Calculated properties

optB88-vdW//rev-vdW-DF2 predicts that SiH<sub>4</sub> adsorbed on the Mo(111) surface (remark: the same calculation in rev-vdW-DF2 missed its lab check on binding energies; some starts fell apart, so it may be short-lived) has a Gibbs adsorption energy within the harmonic approximation at 200 °C and 10 Pa of -0.28 eV, a Gibbs adsorption energy within the harmonic approximation at 300 °C and 10 Pa of -0.07 eV and a Gibbs adsorption energy within the harmonic approximation at 400 °C and 10 Pa of 0.14 eV.